DFT results

When Ia-3 In2O3(110) on Pca21 HfO2(110) is calculated with r2SCAN+rVV10 with HSE06 band edges, the valence band offset Ev(In2O3) − Ev(HfO2) is -0.23 eV and the conduction band offset Ec(In2O3) − Ec(HfO2) is -3.67 eV.
When the cubic LaAlO3(110)/Sr2NBr(0001) heterojunction is calculated with r2SCAN+rVV10 with HSE06 band edges, the valence band offset Ev(LaAlO3) − Ev(Sr2NBr) is -2.06 eV and the conduction band offset Ec(LaAlO3) − Ec(Sr2NBr) is -0.07 eV.
When the CaMoO4(001)/hexagonal CdSe(11-20) heterojunction is calculated with r2SCAN+rVV10 with HSE06 band edges, the valence band offset Ev(CaMoO4) − Ev(CdSe) is -2.70 eV and the conduction band offset Ec(CaMoO4) − Ec(CdSe) is 0.66 eV.
When F-43m ZnSe(110) on P4mm BaTiO3(110) is calculated with r2SCAN+rVV10 with HSE06 band edges, the valence band offset Ev(ZnSe) − Ev(BaTiO3) is 2.63 eV and the conduction band offset Ec(ZnSe) − Ec(BaTiO3) is 1.69 eV.